Calculated properties

compound	space group	case	theory	remark	formation energy per atom [eV atom⁻¹]	measured
Cd4SSe2Te	P3m1	P3m1 order with 30% unlike pairs	PW91	doubtful: it includes the strain energy of another functional's geometry	-0.55	-
ReC₂	P6₃/mmc, hexagonal	-	DFT-PBEsol	-	1.36	-
VReS₄	P3̄m1, trigonal	-	PBE+D3(BJ)	-	-0.71	-
PtSi₃P₂	P1, triclinic	-	BLYP	doubtful: it includes the strain energy of another functional's geometry	-0.32	-
Heusler SnRh₂Mn	Fm3̄m, cubic	-	r²SCAN+rVV10	-	-0.63	-
dibasic lead sulfate (Pb₃SO₆)	P2₁/m, monoclinic	-	r²SCAN+rVV10	doubtful: it includes the strain energy of another functional's geometry	-1.58	formation enthalpy = -334.4 kcal/mol (298 K)
Nb5B6	Cmmm	-	DFT-PBEsol	-	-0.85	-
ordered Zr₀.₂Hf₀.₈N	Immm, orthorhombic	-	DFT (r2SCAN)	doubtful	-1.99	-
Pb₂CGe	P3m1, trigonal	-	DFT (LDA)	doubtful: it includes the strain energy of another functional's geometry	1.07	-
ZrNb₃N₄	Pm3̄m, cubic	-	MACE-MPA-0 (machine-learned potential)	-	-1.13	-
InB₅P₆	Amm2, orthorhombic	-	DFT (LDA)	doubtful: it includes the strain energy of another functional's geometry	0.29	-
Ga₃Ni₂Y	P6/mmm, hexagonal	-	DFT-PBE	-	-0.47	-